Computed values

Formula; Theory; Remark; Result
InSe (0001) [P-6m2] with an orthorhombic Sr2PdO3 (001) overlayer; r2SCAN+rVV10; -; "work of separation per unit area 0.37 J/m²; shortest interatomic distance across the interface 3.29 Å; dipole-induced potential shift at the interface -1.25 eV"
TaSi2–Si (111) interface, with interfacial Ca; r2SCAN with HSE06 band edges; this method failed its lab check; "Schottky barrier height for electrons 0.23 eV; Schottky barrier height for holes 0.89 eV"
Cmcm HfGe2(021) on I-42d AgGaS2(101); r2SCAN+rVV10; -; "shortest interatomic distance across the interface 2.38 Å; dipole-induced potential shift at the interface 0.24 eV"
LaTe–Si (001) interface; r2SCAN with HSE06 band edges; this method failed its lab check; "Schottky barrier height for electrons 0.32 eV; Schottky barrier height for holes 0.79 eV"